Compound; Symmetry; Functional; Theoretical VBM–CBM gap [eV]
CaCr₂HfO₆; R3, #146; r²SCAN+U; 3.10
HfZr₂Ni₂Pd₂As₄; Pm, #6; HSE06; 0.00